| Compound | Case | Method | Remark | Core-level Zn 2p binding-energy shift (relative to its element's mean in the defect-free film) [eV] |
|---|---|---|---|---|
| amorphous InGaZnO4 | Zn atom (with a share of the trapped electrons; neighbours O at 2.01, 2.01 and 2.26 Å; nearest metal Zn at 2.44 Å; 2.42 Å from the defect) at an O vacancy (charge 0; the missing O was bonded to 1 Ga and 2 Zn; nearest metals Zn at 1.8 Å, Zn at 2.4 Å, Ga at 3.5 Å, Zn at 3.6 Å and Zn at 3.6 Å) | r²SCAN ΔSCF | not checked against measurements; a learned potential made the glass; it may ionize in a larger cell; includes a lasting rearrangement of the glass | -0.76 |